Simulation summary

Crystal & Space group & Functional & ρλ figure of merit along the worst transport axis [×10⁻¹⁶ Ω m²] \\
\hline
ScHfSe3 & C2/m & r2SCAN meta-GGA & 39.9 \\
SrAgAu & Pnma & r2SCAN meta-GGA & 25.6 \\